Simulation summary

When a single Si adatom on Pt(100) is calculated with r2SCAN+rVV10, the adatom–Pt bond length (shortest) at the most stable site is 2.30 angstrom, the adatom height at the lowest-energy site, relative to the outermost atom of the clean surface is 1.08 angstrom, the Bader charge q in the most favorable site is 1.63 e and the abs(μ_spin) on the adatom (Hirshfeld, lowest site) is 0.00 μ_B.